Computed values

Within hybrid DFT (HSE06), Lu on Hf's site next to Ta on Hf's site in monoclinic HfO2 [P21/c] (charge +1, spin 1/2, about C1 symmetry, nucleus: Ta with 7 O at 1.91 to 2.21 Å, part of the defect, 3.71 Å from the atom with the most spin) (remark: transition-metal guests' couplings missed their lab check; the PAW potential made test molecules' isotropic parts too large; the isotropic part lacks core polarization; in a test radical the isotropic part was over 25% off the all-electron value) is found to have a Fermi contact term of the ¹⁸¹Ta hyperfine coupling of -3.06 MHz.